{"formula": "Mn adatom on free-standing 1L 1H-WS2 with one top-face S atom exchanged for O", "xc": "rev-vdW-DF2 on r²SCAN+rVV10 geometries", "remark": "the same calculation in r2SCAN+rVV10 missed its lab check", "binding energy (at its deepest site, against the free atom, positive if bound) [eV]": 0.89, "energy relative to the free atom (at the transition state for passing through) [eV]": 2.13, "energy relative to an adatom on the pristine sheet (at its deepest site) [eV]": -0.45, "energy relative to an adatom on the pristine sheet (at the transition state for passing through) [eV]": 2.57}
{"formula": "amorphous-phase Ga2O3", "case": "O atom (bonded to 3 Ga; 3.70 Å from the defect) at an O vacancy (charge +2; the missing O was bonded to 3 Ga; nearest metals Ga at 2.0 Å, Ga at 2.1 Å, Ga at 2.7 Å, Ga at 3.0 Å and Ga at 3.0 Å)", "xc": "LAK on r²SCAN geometries", "remark": "such values missed their lab check; a learned potential made the glass", "quadrupole coupling C_Q of ¹⁷O [MHz]": 5.06}
{"formula": "indium gallium oxide (amorphous, 3 In per 1 Ga)", "case": "In atom (neighbours O at 2.12, 2.13, 2.27 and 2.34 Å; H at 1.69 Å; nearest metal In at 3.23 Å; 1.69 Å from the defect) at interstitial H (charge -1; as H on metal; nearest metals In at 1.7 Å, Ga at 2.3 Å, In at 3.0 Å, Ga at 3.2 Å and Ga at 3.2 Å)", "xc": "LAK on r²SCAN geometries", "remark": "such values missed their lab check, which had only other elements; a learned potential made the glass; the structure isn't a minimum in HSE06; usually not the lowest form at this charge; includes a lasting rearrangement of the glass", "quadrupole coupling C_Q of ¹¹⁵In [MHz]": -526, "field-gradient asymmetry η": 0.35}
{"formula": "a-SiO2 (4.1 OH/nm²)", "case": "reaction [C2H3O2]* + Zr(NMe2)4 → NMe2* + [C2H3O2]Zr(NMe2)3 (Zr(NMe2)4 = tetrakis(dimethylamido)zirconium) at a full inhibitor layer of acetic acid (bound by AcOH + OH* → C2H3O2* + H2O; 3.4 per nm²), 1.45 nm² supercell, gas pressure 10 Pa", "xc": "transition-state theory on optB88-vdW//r²SCAN+rVV10", "remark": "not checked against measurements; from a constrained structure, not a true saddle; one patch of a glass that a learned potential made; the slab has a lower form; with estimated vibrations", "Arrhenius activation energy of the reaction from the adsorbed state (250 °C) [eV]": 0.31, "log10 of the rate constant of the reaction from the adsorbed state in s⁻¹ (250 °C)": 10.1, "log10 of the reverse rate constant in s⁻¹ (250 °C)": 5.2, "log10 of the reaction probability per collision (250 °C)": -0.8}